| crystal | space group | functional | enthalpy of mixing ΔH_mix from the P4/mmm end members RbScF₂Cl₂ and RbScF₂Br₂ [meV atom⁻¹] |
|---|---|---|---|
| RbScF₂BrCl | I4/mmm | BEEF-vdW | 4.371 |